clean Al(111), reaction GaMe3 → GaMe2* + Me* (dissociative adsorption), slab model with a 1.10 nm² lateral cell; r2SCAN+rVV10; TS bond length of the Ga–C bond that is cleaved: 2.62 Å; lower bound on the TS imaginary frequency: 102 1/cm